Computed values

ilmenite-type manganese metastannate, under biaxial strain of +1.5% in the (0001) plane / LDA+U / net magnetic moment μ 0.00 Bohr magnetons per atom
orthorhombic TiMnGa2 (No. 65), under biaxial strain of +1.5% in the (001) plane / GGA-PBEsol / net magnetic moment μ 0.58 Bohr magnetons per atom
Rb2MnTe2 (Ibam) / mBJ / net magnetic moment μ 1.00 Bohr magnetons per atom
monoclinic CdMnTe2 (No. 8), -1.5% axial strain in the [100] direction / GGA-PBEsol / net magnetic moment μ 0.00 Bohr magnetons per atom
fcc cobalt / GGA-PBEsol / net magnetic moment μ 1.58 Bohr magnetons per atom; vs experiment: saturation moment per atom 1.7 μB (fcc, approximate value)
tetragonal Ti2Nb2Co5Ni (No. 123), +1.5% axial strain in the [110] direction / GGA-PBE / net magnetic moment μ 0.40 Bohr magnetons per atom
cubic MoCo2 (No. 227), -0.75% axial strain in the [001] direction / LDA / net magnetic moment μ 0.00 Bohr magnetons per atom
tetragonal Fe3Co2Ni (No. 123), under biaxial strain of +3% in the (001) plane / GGA-PBEsol / net magnetic moment μ 2.06 Bohr magnetons per atom
trigonal Re2Se3Te (No. 156) / r2SCAN+rVV10 / net magnetic moment μ 0.10 Bohr magnetons per atom
cubic ZnMn2Te4 (No. 227) / rev-vdW-DF2 / net magnetic moment μ 1.11 Bohr magnetons per atom
monoclinic KLaCrO3 (No. 5) / HSE / net magnetic moment μ 0.00 Bohr magnetons per atom
L12 Fe3Pt / GGA-PBEsol / net magnetic moment μ 2.09 Bohr magnetons per atom; vs experiment: saturation moment per atom 2.24 μB (Cu3Au type, 0 K, ordered state)
AgNiCrF6 (C2/c) / r²SCAN / net magnetic moment μ 0.00 Bohr magnetons per atom
half-Heusler ErNiSb (No. 216) / SCAN / net magnetic moment μ 1.00 Bohr magnetons per atom
cubic CaSrRu2O6 (No. 225) / BLYP / net magnetic moment μ 0.34 Bohr magnetons per atom
trigonal LaCrTeO6 (No. 163), +2.25% axial strain in the [11-20] direction / r²SCAN / net magnetic moment μ 0.33 Bohr magnetons per atom